Simulation summary

compound, system, theory, Zr-O Wiberg bond order (bond to the leaving group), intrinsic atomic orbital charge on the central Zr [e], intrinsic atomic orbital charge on the leaving O [e]
second transition state (TS2) in the mechanism by which HF cleaves the Zr–O bond of Zr(OH)3-OZr(OH)3 (a cluster representing ZrO2) in water, "6 further explicit waters, etchant at 1 mol/L, a path on which the metal first binds the new group; at this point: 2 H transfers", ωB97M-V/SMD//B3LYP-D4, 0.57, 1.75, -0.85